Calculated properties

AlGa2LaS6 (No. 123) by SevenNet-l3i5 (machine-learned potential) => elastic tensor component C11 36.71 GPa, elastic tensor component C12 103.6 GPa, elastic tensor component C13 58.03 GPa, elastic tensor component C33 94.61 GPa, elastic tensor component C44 0.20 GPa
CoCuS2 (No. 166) by PET-OMat-S (machine-learned potential) => elastic tensor component C11 161.6 GPa, elastic tensor component C12 101.5 GPa, elastic tensor component C13 91.45 GPa, elastic tensor component C33 163.2 GPa, elastic tensor component C44 -4.95 GPa